First-principles data

ordered Mg0.5Zn0.5O (space group Pmc21), boron interstitial, an ordered alloy, in the growth that favours it most, with chemical potentials relative to the elements of -2.01 eV for B
functional: r2SCAN with HSE06 band edges
remark: a lower state may be missing; the host itself is unstable; the chemical potentials are unsure; an unsure finite-size correction; not checked against measurements
formation energy with Fermi level at valence band top (charge +3): -4.04 eV
formation energy with Fermi level in mid gap: 1.76 eV